Simulation summary

A surface Rh atom (bonded to H and 9 Rh, and to C of the adsorbate; level with the adsorbate-free surface's top heavy atom; one of 2 alike) beside reacted GaEt3 (split into C2H5Ga (on Rh) and 2 × C2H5 (on Rh)) on bare Rh(111) (coverage 1.01 per nm²) was studied in r2SCAN ΔSCF on r2SCAN+rVV10 geometries (remark: its lab check passed, but had no case like this; other products may be lower), where its BE(Rh 3d5/2) relative to the Fermi edge with single-line experimental calibration equals 306.97 eV, its rhodium 3d5/2 core-electron binding energy shift (ΔCEBE) from the same level in the substrate equals -0.24 eV, its initial-state contribution to the substrate-referenced rhodium 3d5/2 binding-energy shift equals -0.33 eV and its Rh 3d5/2 core-level shift from the substrate line (final-state part only) equals 0.09 eV.